{"formula": "La3ZnIn2", "sg": "P-3m1", "xc": "r2SCAN", "electrons per atom (filled shells, La 5d)": 2.3, "band centre from the Fermi level (filled shells, La 5d) [eV]": -1.60, "electrons per atom (filled shells, La 4f)": 0.1, "band centre from the Fermi level (filled shells, La 4f) [eV]": -0.89, "electrons per atom (filled shells, Zn 3d)": 10, "band centre from the Fermi level (filled shells, Zn 3d) [eV]": -7.11}
{"formula": "Ba4Pd5As5", "sg": "Cmcm", "xc": "r2SCAN", "nearest neighbours (Pd–As) [Å]": 2.50, "nearest neighbours (Ba–Pd) [Å]": 3.38}